DFT results

Task: estimate the r2SCAN result for Ga substituting for Li in Li2BaMg2Si2 [R-3m] (1 in 14).
Answer: lattice parameter along the a axis 4.547 Å, c 26.35 Å, average of the 6 shortest interatomic distances from the doping site 2.817 Å and volume change per atom -0.263 %

Task: estimate the PET-MAD-S 1.6 (machine-learned potential) result for rhombohedral K4HfTi3S8 [No. 166].
Answer: single-crystal elastic constant C44 36.98 GPa, frequency of the highest optical mode at Γ in the computed cell 363.1 1/cm, E_mix (ref. KHfS2 and KTiS2, both R-3m) -11.73 meV atom⁻¹, ν_VRH 0.257, longitudinal sound speed in the polycrystalline material 5.396 km s⁻¹ and isotropic aggregate V_S 3.088 km s⁻¹

Q: What does mBEEF give for a neutral In vacancy in Na3AuIn2 [Fd-3m] (24-atom cell, from the pure elements) (remark: doubtful: it includes the strain energy of another functional's geometry)?
A: The energy of formation is 1.04 eV.

Q: What does PBEsol give for orthorhombic Cd2HgS2Se [No. 36]?
A: The hole effective mass m_h* harmonically averaged over directions is 0.142 m_e, the Hill-averaged shear modulus G_H is 16.05 GPa, the polycrystalline Young's modulus (Hill) is 44.04 GPa, the ν_VRH is 0.372 and the longitudinal sound speed in the polycrystalline material is 3.612 km s⁻¹.

Task: estimate the HISS result for a (110) film of TiTa2Ru4Al (about 9 Å thick, with Ga for the outermost Al).
Answer: workfunction 4.72 eV

Task: estimate the r2SCAN result for tetragonal CsK3Te2Cl8I4 [No. 115].
Answer: V/N 35.5 Å3/atom

Task: estimate the r2SCAN result for the (0 1 0) face of monoclinic Cu2CdGeS3Te [No. 8] (4.0 Å thick film).
Answer: E_surf 0.46 J m⁻²

Task: estimate the r2SCAN+D3(BJ) result for NbSnTeS2Se [Cm].
Answer: formation enthalpy -0.63 eV per atom

Task: estimate the optB88-vdW result for a freestanding sheet of triclinic PtTeSe4 [No. 2] (3-layer).
Answer: electron affinity (EA) 4.94 eV

Task: estimate the WC result for the (0 0 1) face of monoclinic Mn2Pd3Au6 [No. 12] (9.8 Å thick film).
Answer: workfunction 4.85 eV

Task: estimate the HSE06 result for a substitutional copper impurity at the silver site in tetragonal ScPt2Ag [No. 139] (substitution level 1/8).
Answer: D(E) averaged from about 0.4 eV below to about 0.4 eV above E_F 0.271 states/eV per atom

Q: What does r2SCAN give for tetragonal Hf2Pt2GaBi [No. 122]?
A: The electron effective mass m* is 0.70 m_e.

Q: What does HSEsol+SOC give for the (1 0 0) face of orthorhombic MoPt2 [No. 71] (5.5 Å thick film)?
A: The calculated band gap is 0.00 eV.

Q: What does LDA give for monoclinic RbTlIn2I4 [No. 10] (remark: doubtful)?
A: The electron effective mass m* is 0.29 m_e.

Task: estimate the r2SCAN+SOC result for a substitutional bromine impurity at the tellurium site in cubic CuSbTe [No. 198] (substitution level 1/8) (remark: doubtful: it includes the strain energy of another functional's geometry).
Answer: ΔE_sub -0.14 eV

Task: estimate the r2SCAN+D3(BJ) result for the (0 0 1) face of orthorhombic LaZrCu [No. 63] (7.4 Å thick film).
Answer: workfunction 3.47 eV